Computed values

Task: estimate the r²SCAN+rVV10 result for Na6TlBr8 (space group Fm-3m, No. 225).
Answer: enthalpy of formation -1.55 eV atom⁻¹

Task: estimate the r²SCAN result for CaAu8Ga4 (space group I4/mmm, No. 139).
Answer: enthalpy of formation -0.28 eV atom⁻¹

Task: estimate the r²SCAN result for FeAl2 (space group Pnma).
Answer: enthalpy of formation -0.20 eV atom⁻¹
Experimentally, FeAl2 (P-1) has a formation enthalpy of -18.9 kcal/mol (298 K).

Task: estimate the r²SCAN+rVV10 result for CsTlGeSeS2 (space group C2/m, No. 12).
Answer: enthalpy of formation -0.82 eV atom⁻¹

Task: estimate the r²SCAN result for Li2Pd3P (space group R-3m, No. 166).
Answer: enthalpy of formation -0.61 eV atom⁻¹

Q: What does r²SCAN+rVV10 give for SbCl2F5 (space group P-1, No. 2)?
A: The enthalpy of formation is -1.84 eV atom⁻¹.

Task: estimate the r²SCAN result for Co4Ni15Pt (space group P4/mmm).
Answer: enthalpy of formation -0.01 eV atom⁻¹

Q: What does r²SCAN give for Zr2GaSi (space group P2_1/m, No. 11)?
A: The enthalpy of formation is -0.88 eV atom⁻¹.

Q: What does r²SCAN give for Zr4TiIn5 (space group P4/mmm, No. 123)?
A: The enthalpy of formation is -0.39 eV atom⁻¹.

Task: estimate the r²SCAN result for Ra2CdGe2O7 (space group P-42_1m, No. 113).
Answer: enthalpy of formation -2.25 eV atom⁻¹

Q: What does r²SCAN+U give for ZnCrF5 (space group C2/c)?
A: The enthalpy of formation is -2.81 eV atom⁻¹.

Task: estimate the r²SCAN result for Sc5Ir4Ag (space group P4/mmm, No. 123).
Answer: enthalpy of formation -0.97 eV atom⁻¹

Q: What does r²SCAN give for K2H(BH4) (space group Imm2, No. 44)?
A: The enthalpy of formation is -0.36 eV atom⁻¹.

Task: estimate the r²SCAN+rVV10 result for Rb3CePr2S6 (space group C2/m, No. 12).
Answer: enthalpy of formation -2.12 eV atom⁻¹

Task: estimate the r²SCAN result for Mg2Rh5AgB2 (space group P4/mbm, No. 127).
Answer: enthalpy of formation -0.44 eV atom⁻¹

Q: What does r²SCAN give for NaGeH (space group P2_1/m, No. 11)?
A: The enthalpy of formation is -0.17 eV atom⁻¹.

Q: What does r²SCAN give for Ni2TaSn (space group P6_3/mmc, No. 194)?
A: The enthalpy of formation is -0.22 eV atom⁻¹.

Q: What does r²SCAN+rVV10 give for La2YMgTe5 (space group Cmc21)?
A: The enthalpy of formation is -1.60 eV atom⁻¹.

Task: estimate the r²SCAN result for LiBaMg2AlSi3O10F2 (space group P1, No. 1).
Answer: enthalpy of formation -3.23 eV atom⁻¹

Q: What does r²SCAN give for Eu2ZnSi2O7 (space group P-42_1m, No. 113)?
A: The enthalpy of formation is -2.97 eV atom⁻¹.

Task: estimate the r²SCAN+U+rVV10 result for AgVI4 (space group C2/m, No. 12).
Answer: enthalpy of formation -0.47 eV atom⁻¹

Task: estimate the r²SCAN result for Mn3Al5 (space group I4/mmm, No. 139).
Answer: enthalpy of formation -0.28 eV atom⁻¹

Task: estimate the r²SCAN result for BaNiTiS3 (space group Cmcm).
Answer: enthalpy of formation -1.60 eV atom⁻¹

Task: estimate the r²SCAN+rVV10 result for MnZrS4 (space group P2/m, No. 10).
Answer: enthalpy of formation -1.22 eV atom⁻¹